Calculated properties

With MACE-MPA-0 (machine-learned potential), we obtain for θ-Al2O3 in C2/m (-2.4% uniaxial deformation along [001]) an energy relative to the unstrained structure of 5.337 meV/atom and a σ_uniaxial (tensile > 0) of -7.368 GPa.

With SevenNet-0 (machine-learned potential), we obtain for HfZr3O8 in P-4m2 (+1.6% biaxial strain in the (110) plane) an energy relative to the unstrained structure of 5.858 meV/atom and an average in-plane normal stress (+ tensile, − compressive) of 4.888 GPa.

With DFT-r2SCAN, we obtain for the hafnium zirconium titanium oxide HfZr2TiO8 in P2/m ((001) in-plane biaxial strain of +2%, no out-of-plane cell relaxation) an energy relative to the unstrained structure of 15.41 meV/atom and an average in-plane normal stress (+ tensile, − compressive) of 9.742 GPa.

With EDIP (force field), we obtain for 27R-SiC in R3m (biaxial ε_∥ = -1.2%, (0001) plane) an energy relative to the unstrained structure of 4.849 meV/atom and an average in-plane normal stress (+ tensile, − compressive) of -6.328 GPa.

Calculations on KAuO2 in Cmcm (+1% uniaxial strain along [001]) with MACE-MPA-0 (machine-learned potential) yield an energy relative to the unstrained structure of 0.861 meV/atom and a σ_uniaxial (tensile > 0) of 1.327 GPa.

With revPBE+D3, we obtain for 2H-ZnS ((10-10) in-plane biaxial strain of +2%, no out-of-plane cell relaxation) an energy relative to the unstrained structure of 8.981 meV/atom and an average in-plane normal stress (+ tensile, − compressive) of 3.339 GPa.

With PET-OMat-S (machine-learned potential), we obtain for A15-type V3Ge ((001) in-plane biaxial strain of -4.5%, no out-of-plane cell relaxation) an energy relative to the unstrained structure of 69.59 meV/atom and an average in-plane normal stress (+ tensile, − compressive) of -21.18 GPa.

With DFT-PBE, we obtain for the titanium oxide TiO2 in P3221 (biaxial ε_∥ = -1.6%, (0001) plane) an energy relative to the unstrained structure of 2.366 meV/atom and an average in-plane normal stress (+ tensile, − compressive) of -1.071 GPa.

With DFT-PBEsol, we obtain for w-BN in P63mc ((0001) in-plane biaxial strain of -2.25%, no out-of-plane cell relaxation) an energy relative to the unstrained structure of 22.25 meV/atom and an average in-plane normal stress (+ tensile, − compressive) of -27.33 GPa.

Calculations on ordered AgCl0.5Br0.5 in R-3m (biaxial ε_∥ = -3%, (0001) plane) with PET-OMat-S (machine-learned potential) yield an energy relative to the unstrained structure of 5.487 meV/atom and an average in-plane normal stress (+ tensile, − compressive) of -1.238 GPa.

With PBE+D3(BJ), we obtain for LaYTe6 in Amm2 (+1% biaxial strain in the (001) plane) an energy relative to the unstrained structure of 2.788 meV/atom and an average in-plane normal stress (+ tensile, − compressive) of 1.383 GPa.

With Stillinger-Weber (force field), we obtain for wurtzite ZnSe (+1% uniaxial deformation along [0001]) an energy relative to the unstrained structure of 0.564 meV/atom and a σ_uniaxial (tensile > 0) of 0.804 GPa.